cadmium at the (101̄1)[12̄10] symmetric tilt grain boundary in hcp titanium, Ti substitutional site, 2.4 Å off the boundary plane, 1 solute/0.78 nm² by r2SCAN (remark: this method missed its lab check) → E_seg relative to a substitutional site in bulk Ti (negative if bound) 0.17 eV